Computed values

monoclinic TaNb₃N₅ (Cm) by DFT (PBEsol) => ΔE_f -1.24 eV atom⁻¹
Ti2CdN (P63/mmc) by DFT (r2SCAN) => ΔE_f -1.11 eV atom⁻¹
Zn6Sn5SiSb3As9 (P1), no spin by r2SCAN+rVV10 => ΔE_f -0.18 eV atom⁻¹
trigonal Sr₃AlHfTaO₉ (P3c1) by DFT (r2SCAN) => ΔE_f -3.45 eV atom⁻¹
Ni24Ru3OsZn4 (Amm2) by DFT (r2SCAN) => ΔE_f 0.00 eV atom⁻¹
hexagonal TiMnSn₄ (P6₂22) by DFT (r2SCAN) => ΔE_f -0.11 eV atom⁻¹
WMoS4 (Pmma) by rev-vdW-DF2 => ΔE_f -0.93 eV atom⁻¹
rhombohedral La₉Ni₃₈ (R3̄m) by DFT (r2SCAN) => ΔE_f -0.23 eV atom⁻¹